{"formula": "rock-salt neptunium monosulfide", "case": "+0.8% biaxial strain in the (001) plane", "xc": "GGA-PBEsol", "lowest optical phonon at the zone centre (negative if imaginary) [cm⁻¹]": 299.5}